compound; case; theory; remark; result
a regular Si-Si bond near the interface of SiO2 on Si0.75Ge0.25(001) strained to Si; 1.6 Å into the Si0.75Ge0.25 from interface 1, total charge 0, reaction: Si-Si + H2 → Si-H + H-Si; hybrid DFT (HSE06); "one path at one site in one model; not checked against measurements"; "apparent activation energy relative to the separated neutral site and gas-phase H2 2.49 eV; ΔEFS vs. neutral site + H2(g) 0.82 eV"
an O vacancy near the interface of HfO2/SiO2 on Si0.75Ge0.25(001) strained to Si; 2.6 Å into the amorphous SiO2 from interface 1, the upper (001) face of Si0.75Ge0.25 against SiO2, total charge 0, reaction: among the atoms of Si-Si + H2, a step that breaks H-H and forms Hf-O, Si-H and Si-H; RPBE; "one path at one site in one model; a more direct path may be much lower; not checked against measurements"; apparent activation energy relative to the separated neutral site and gas-phase H2 2.00 eV
regular Si-O bond near the interface of SiO2 on the polar faces of GaN; 1.3 Å into the amorphous SiO2 from interface 1, the Ga face, (0001), of GaN against SiO2, total charge 0, reaction: among the atoms of Si-O + H2, a step that breaks Ga-O and H-H and forms Ga-H and O-H; RPBE; "one path at one site in one model; a more direct path may be much lower; not checked against measurements"; apparent activation energy relative to the separated neutral site and gas-phase H2 2.76 eV
an O vacancy near the interface of Al2O3 on Ge(001); 0.4 Å into the amorphous Al2O3 from interface 1, the upper (001) face of Ge against Al2O3, total charge 0, reaction: among the atoms of the O vacancy + H2, a step that breaks Ge-H, Ge-H and Al-O and forms Ge-H, Ge-H, Ge-O, O-Al, Al-O and Al-H; r2SCAN+rVV10; "one path at one site in one model; a more direct path may be much lower; not checked against measurements"; apparent activation energy relative to the separated neutral site and gas-phase H2 1.55 eV